PdCuIn4 in P4/mmm, No. 123; HSE12s; theoretical bandgap energy: 0.00 eV
Ir2Si in Pnma, No. 62, Co(Si) defect, 1 in 8; HSE06; substitution energy E_sub: 1.87 eV
In7FeSe8 in Cm, far pair; rVV10 (remark: doubtful: the moment doesn't fit the electron count, so bands are partly filled on this k-mesh); total spin moment per cell: 7.772 μB; largest local spin magnetic moment μ_spin: 3.134 μB
InAl5Sb6 in Pm, No. 6, Ti(Al) defect (site 3 of 5), 1 in 10; r²SCAN; theoretical widest gap in the density of states around E_F: 0.306 eV; theoretical E_LUMO − E_HOMO: 0.306 eV